| formula | system | theory | remark | result |
|---|---|---|---|---|
| V_O with 2 added H near the a-HfO2/a-SiO2 interface | z = 2.0 Å into amorphous HfO2, with z = 0 at interface 1 | r²SCAN | one site in one model; a metastable level in HSE06; the same calculation in HSE06 missed its lab check | (+2/+1) charge transition level above the VBM of amorphous HfO2 4.08 eV; (+1/0) charge transition level above the VBM of amorphous HfO2 1.69 eV |
| nitrogen substituting for oxygen near the interface of amorphous HfO2 on amorphous In3GaZn2O8 | a-In3GaZn2O8 side, 0.5 Å from interface 1, local coordination 1 Ga + 1 Hf + 1 Zn | HSE | one site in one model; a metastable level; the glass itself may hold the carrier; includes a wider rearrangement of the stack; not converged with the cell's size; this method missed its lab check | (+2/+1) charge transition level above the VBM of amorphous HfO2 1.94 eV; trap level (+2/+1) below EC of a-HfO2 3.62 eV |
| O_i near the a-HfO2/a-Al2O3 interface | 4.4 Å deep in the a-HfO2 layer measured from interface 2, with bonds to 1 Hf and 2 O when charged +2, and to 3 Hf when charged -2 | HSE | one site in one model; the glass itself may hold the carrier; this method missed its lab check | (+1/0) charge transition level above the VBM of amorphous HfO2 0.71 eV; trap level (+1/0) below EC of a-HfO2 4.84 eV; (+1/0) charge transition level above the VBM of amorphous Al2O3 0.45 eV; trap level (+1/0) below EC of a-Al2O3 4.99 eV |